Calculated properties

Sc₇Rh₂Se₂ (scandium rhodium selenide) in Imm2, (010) slab | DFT (r2SCAN) | electron work function 3.56 eV
CsTiVF₆ (cesium titanium vanadium fluoride) in Imma | r2SCANh | ΔHf -3.52 eV/atom